r2SCAN+rVV10//rev-vdW-DF2 run on reaction Ru(dmbd)(CO)3* + O* → Ru(CH3C(CH)C(CH2)CH3)(CO)3* + OH* on Ru(10-15), dmbd: 2,3-dimethylbutadiene (remark: this method puts whole depositions too far uphill) finished: reaction energy (each species adsorbed separately) = -1.10 eV
binary-encounter-Bethe (BEB) theory on Hartree-Fock orbitals with an ωB97M-V threshold run on gaseous TiCl4, name: titanium tetrachloride (remark: not checked against measurements; Hartree-Fock's electronic state may differ from DFT's) finished: total electron-impact ionization cross section at 100 eV = 14.3 Å², total electron-impact ionization cross section at 200 eV = 11.2 Å², total electron-impact ionization cross section at 500 eV = 6.53 Å², total electron-impact ionization cross section at 1000 eV = 3.95 Å²
r2SCAN+rVV10 on r2SCAN geometries run on (100)-oriented Si slab with a 2×1 reconstruction and every dimer atom singly terminated by F, one impact of a neutral 25 eV Ar atom, incident along the normal, on a line that passes 1.28 Å from F 1.5 Å above the top and 1.26 Å from Si at the top, slab at 0 K, at the moment of the greatest force on the projectile (remark: not checked against measurements; one trajectory, not a mean) finished: potential energy (relative to the slab at rest and the projectile far away) = 4.40 eV
LDA on r2SCAN+rVV10 geometries run on (010) 180° domain wall in orthorhombic Pca21 Hf₀.₈₂₁Y₀.₀₈₉Nb₀.₀₈₉O₂, tetragonal pattern in antiphase across the wall, in-register polar layers, local Pbca (space group 61) arrangement, 168-site random-alloy model, one configuration only (remark: not checked against measurements) finished: wall energy = -42 mJ/m², mean barrier for the wall to move one step, held flat (with oxygen crossing the cation plane) = 276 mJ/m²
DD-PBE0 on r2SCAN+rVV10 cells run on amorphous SiO2 of low density (remark: the glass is a bond-switching model) finished: computed gap with tail states = 10.99 eV
spin-polarized r2SCAN+rVV10 on geometries relaxed without spin run on WN/o-Hf₀.₅Zr₀.₅O₂/WN stack in short circuit ((111)-oriented Pca2_1 film, W-terminated (0001) electrodes), idealized single-domain stack with sharp interfaces, ordered alloy film of 6 cation planes, its in-plane lattice imposed on WN (NiAs prototype), polarization taken as the change from cubic fluorite (remark: the same calculation in r2SCAN+rVV10 missed its lab check; includes any change in the interface's bonding) finished: change in the electron barrier on polarization switching (pointing away from the electrode minus toward it) = -0.62 eV
r2SCAN+rVV10 run on wurtzite Al0.83Sc0.17N with Y on 16.7% of the cation sites, stress-free, one quasi-random Al32Sc8Y8N48 cell, uniform polarization reversal through the layered hexagonal structure (remark: not checked against measurements) finished: switching barrier = 149.7 meV per formula unit, energy of the reversed state relative to the start, with the dopants left in place = -11.3 meV per formula unit
r2SCAN+rVV10 in VASP run on a 4-atom Rh cluster on graphene, lowest form found, unreacted with the surface (remark: this method missed its lab check) finished: binding energy per atom against free atoms (positive if bound) = 2.93 eV
optB88-vdW//r2SCAN+rVV10 run on clean Cu(111) surface, reaction HfCp(NMe2)3 → Hf(C5H5)(NMe2)2* + NMe2* (HfCp(NMe2)3 = (cyclopentadienyl)tris(dimethylamido)hafnium) at a full inhibitor layer of 1-octanethiol (bound by OctSH → C8H17S* + ½ H2; 6.1 per nm²), cell footprint 1.48 nm² (remark: not checked against measurements; a surface atom is drawn up, over an unknown barrier; from a constrained structure, not a true saddle; its electronic state is in doubt) finished: transition-state energy (relative to the separated reactants) = 3.53 eV, activation barrier (from the adsorbed state) = 4.25 eV, shift of the transition-state energy by the inhibitor (inhibited less uninhibited surface, each at its best site) = 3.92 eV
DFT (PBEsol) run on NiAl (space group No. 221), randomly placed Al atoms on Ni sites, 2.8 defects per 100 lattice sites, i.e. 6% of the Ni sublattice finished: density of states at the Fermi level = 0.36 states/(eV atom)
ωB97X-D3(BJ) run on gaseous Ga(OEt)2⁻, singlet, anion of: diethoxogallium finished: shortest Ga-O distance (center to ligand) = 1.902 Å, longest Ga-O distance (center to ligand) = 1.934 Å, O-Ga-O angle = 95 degrees
PBE0-D3(BJ) run on gaseous InMe3(NMe3) finished: dipole moment = 3.73 D, HOMO energy = -6.47 eV, computed HOMO-LUMO gap = 6.06 eV, zero-point energy = 600.1 kJ/mol, standard entropy at 298 K = 500 J/(mol K), harmonic wavenumber of the strongest infrared band = 3005 cm-1
r2SCAN meta-GGA run on O at the bcc Mo Σ13 (510)[001] symmetric tilt boundary, ground-state solute position, one solute per 0.76 nm² of boundary finished: shortest O-Mo distance from the solute = 1.98 Å, Bader charge of the O solute = -1.22 e, Voronoi volume of the O solute = 12.7 Å³
harmonic transition-state theory on optB88-vdW//rev-vdW-DF2 run on forward step Ni(CH₃NC(CH₃)NCH₂)* → Ni* + CH₃NC(CH₃)NCH₂* on the mixed Ni/Si-terminated NiSi(111) surface (remark: the same calculation in rev-vdW-DF2 missed its lab check on barriers; the saddle has no imaginary mode on a rigid slab) finished: log10 of the forward rate constant in s⁻¹ (200 °C) = 2.5, log10 of the forward rate constant in s⁻¹ (300 °C) = 4.1, log10 of the forward rate constant in s⁻¹ (400 °C) = 5.3, log10 of the backward rate constant in s⁻¹ (300 °C, per site at unit coverages) = 6.7
PBEsol on rescaled r2SCAN geometries run on Al (space group No. 225), cleavage through a sheet of Zn on Al sites in the (111) plane, 1 Zn per 4 primitive in-plane unit cells (planar density 3.63 × 10¹⁴ cm⁻²), electrically neutral cell, fracture plane between layers initially 2.30 Å apart (remark: the same calculation in r2SCAN missed its lab check) finished: change in the relaxed work of separation per Zn atom (its segregation energy from the crystal to the new surface, negative if it embrittles) = -0.06 eV, relative change in the relaxed work of separation (from the pure crystal's) = -1.9 %
DD-r2SCAN run on zinc-blende SiGe, Hg substitutional on Si, ordered-alloy cell, N↑ − N↓ equivalent to 2 μB with defect charge 0 and 1 μB with defect charge -1 (remark: the spin is unsure; such values missed their lab check) finished: relaxation energy (charge 0, from the geometry of charge -1) = 0.07 eV, Huang Rhys factor (charge 0, from the geometry of charge -1) = 6.0, effective phonon energy (charge 0, along the 0/-1 configuration coordinate) = 12 meV, relaxation energy (charge -1, from the geometry of charge 0) = 0.10 eV, Huang Rhys factor (charge -1, from the geometry of charge 0) = 6.7, effective phonon energy (charge -1, along the 0/-1 configuration coordinate) = 15 meV
DD-PBE0 on HSE06 geometries run on wurtzite AlN (space group No. 186), N-site vacancy paired with an interstitial H atom, charge -1, spin 1/2, about C1 symmetry, nucleus: Al with 1 H at 1.65 Å and 3 N at 1.94 to 1.96 Å, 3.08 Å from the atom with the most spin, mean of 2 alike finished: quadrupole coupling eQVzz/h of ²⁷Al = 8.79 MHz, net spin on the atom (in its Voronoi cell) = 0.118 electrons
ωB97M-V//ωB97X-D3(BJ) run on gas-phase ion-pair dissociation e⁻ + SnH₃(NiPr₂) → SnH₂(NiPr₂)⁺ + H⁻ + e⁻ (remark: not checked against measurements) finished: thermochemical threshold energy at 0 K = 8.62 eV
r2SCAN+rVV10 run on monoclinic ZrO₂ (P21/c) alloyed with Al and Ta at 3.12% and 3.12% of the metal sites, respectively, unstressed, disorder represented by a single Zr₃₀AlTaO₆₄ quasirandom cell finished: mean Born effective charge of Al = 3.54 e, mean Born effective charge of Zr = 5.29 e, mean Born effective charge of Ta = 6.27 e, mean Born effective charge of O = -2.63 e
r2SCAN+rVV10 run on TiN(100) (clean surface), reaction [C5H7O2]* + Zr(NMe2)4 → NMe2* + [C5H7O2]Zr(NMe2)3* (Zr(NMe2)4 = tetrakis(dimethylamido)zirconium) at a full inhibitor layer of acetylacetone (enol) (bound by Hacac → C5H7O2* + ½ H2; 3.4 per nm²), cell footprint 1.78 nm² (remark: not checked against measurements; from a constrained structure, not a true saddle) finished: transition-state energy (relative to the separated reactants) = 3.17 eV
DFT (PBEsol) run on YHg₃ (space group No. 194), at the r2SCAN equilibrium geometry finished: product ρλ of resistivity and mean free path (constant mean free path, along a) = 13.6 ×10⁻¹⁶ Ω m², product ρλ of resistivity and mean free path (constant mean free path, along c) = 14.2 ×10⁻¹⁶ Ω m², product ρλ of resistivity and mean free path (constant mean free path, from the conductivity's mean over directions) = 13.8 ×10⁻¹⁶ Ω m²
r2SCAN meta-GGA run on HfO₂:Pb (3.12 cat%) in the monoclinic P21/c phase with compensating V_O on 1.56% of sites, unstressed, disorder represented by a single Hf₃₁PbO₆₃ quasirandom cell (remark: not checked against measurements) finished: mean optical permittivity = 4.63
r2SCAN+rVV10 with HSE06 band edges run on 2H-MoTe₂, P substitutional on Te, under the most favourable growth conditions for the dopant, Δμ_P = -0.53 eV and Δμ_Te = 0 eV relative to the elemental phases (remark: not checked against measurements) finished: formation energy with Fermi level at valence band top (charge 0) = 1.36 eV, formation energy with Fermi level at valence band top (charge -1) = 1.64 eV, formation energy with Fermi level in mid gap = 1.04 eV
DFT-LDA run on w-ZnO:Be with Be at 8.33% of cation sites, (0001) film, equibiaxial strain 0%, one SQS realization (Zn₄₄Be₄O₄₈), single polarization domain (remark: the same calculation in r2SCAN+rVV10 missed its lab check) finished: piezoelectric constant d33,f of a clamped film (along its normal) = 5.09 pm/V